MgNi4Pt in F-43m, (100) surface by r2SCAN meta-GGA → surface energy σ 1.9 J m⁻²
A15 Ta$_{3}$Au, (321) surface by r2SCAN meta-GGA → surface energy σ 2.5 J m⁻²
SrLaMgRuO6 in Pc by HSE06 hybrid DFT (remark: without scattering by spins) → aa component of the lattice thermal conductivity tensor at 300 K (phonon Boltzmann equation, DFT-HSE06) 3.75 W/m·K, b-axis lattice thermal conductivity at 300 K (HSE06, phonon BTE) 3.14 W/m·K, lattice part of the thermal conductivity parallel to c at 300 K (Boltzmann transport theory, HSE06 hybrid DFT) 3.69 W/m·K, isotropic average of κ$_{l}$ at 300 K in the absence of isotopic disorder (HSE06 Boltzmann transport calculation) 3.45 W/m·K, lattice thermal conductivity (LTC) along the highest-LTC direction, HSE06-BTE, 300 K 3.82 W/m·K
cubic ordered Ga$_{0.25}$Al$_{0.75}$P in P$\bar{4}$3m, (331) surface by r2SCAN meta-GGA (remark: may be polar) → surface energy σ 1.3 J m⁻²
monoclinic La$_{5}$AlSi$_{2}$O$_{13}$ in Pm by Slack's formula on r2SCAN's elastic constants → κ$_{lat}$ at 300 K from Slack's equation 2.4 W/m·K
trigonal TiTaN in P3m1 by r2SCAN, for the best-conducting or the mean polarisation (remark: above a zero of ε1 at 0.58 eV that is too damped to count) → lowest plasmon energy for the most conductive or the average polarisation 11.31 eV
trigonal In$_{2}$Ga$_{4}$O$_{9}$ in P$\bar{3}$c1 by r2SCAN+rVV10 → Debye sound velocity 3.95 km s⁻¹, maximum sound velocity over all directions 7.42 km s⁻¹, speed of the slowest acoustic mode in its slowest direction 3.03 km s⁻¹, polycrystalline acoustic impedance 47.5 MRayl, Cahill minimum thermal conductivity κ$_{min}$ at 300 K 1.29 W/m·K
Na6Ge2S7 in C2/c by TASK → computed difference between the minimum direct gap and the fundamental gap with the TASK functional 0.00 eV